First-principles data

- BeCN2 (space group Pna21): HSE06 calculated band gap 6.92 eV
- ScZrTe₃ (scandium zirconium telluride) (space group Imm2): r2SCAN density 5.87 g/cm³, energy above competing phases 79 meV/atom, cohesive energy 4.49 eV/atom, states at Fermi level 0.46 per eV per atom
- Mg₆Be₂₄Se₂₅S₅(011) surface (space group Pm): r2SCAN+rVV10 surface energy 0.68 J/m2
- LiBeSb (space group R3m): r2SCAN+rVV10 density 4.54 g/cm³, energy above competing phases 9 meV/atom, cohesive energy 3.10 eV/atom
- BaMg₃GeN₄ (space group Cm): r2SCAN shear modulus 75 GPa, Young's modulus 184 GPa
- ZnIn2Mo3N6 (space group R3m): r2SCAN+rVV10, from the optical spectrum plasma energy of the free electrons 3.16 eV
- Ti₃SnPo₄O₁₆ (space group C2): r2SCANh (remark: with spin-orbit coupling) energy above competing phases 50 meV/atom
- MgGeAsP (space group I2₁2₁2₁): r2SCAN density 3.61 g/cm³, energy above competing phases 13 meV/atom, cohesive energy 3.34 eV/atom
- Zr2Si (space group I4/mcm): PBEsol density 6.18 g/cm³, energy above competing phases -39 meV/atom, states at Fermi level 0.51 per eV per atom; vs measured: density = 5.8 g/cm³
- ZnAlP₂N₅ (space group Cm): r2SCAN density 3.84 g/cm³, energy above competing phases 119 meV/atom, cohesive energy 4.66 eV/atom
- NbV3O8 (space group Cm): Boltzmann equation in r2SCAN+U (remark: without scattering by spins) ratio of the lattice thermal conductivity in r2SCAN+U at 300 K in the best direction to that in the worst 1.6, lattice thermal conductivity in r2SCAN+U at 300 K in the worst direction 5.22 W/(m K), mean lattice thermal conductivity at 300 K by the Boltzmann equation in r2SCAN+U 6.48 W/(m K)
- half-Heusler HfCoBi(210) surface, no spin: r2SCAN+rVV10 surface energy 2.08 J/m2